1. H/Si(100)-(2×1) with H-Si-Si-H dimers, etch step (*Si)2(*SiH)Si• + Cl2(g) → (*Si)2(*SiH)SiCl + Cl(g) (the dangling bond taking Cl from Cl2), computational cell spanning 1.18 nm² in the surface plane: r2SCAN+rVV10 (remark: other bonds change too; without the halogen atom's spin-orbit coupling) zero-point vibrational energy (ZPVE) correction to the reaction energy, with reactants and products at infinite separation 0.01 eV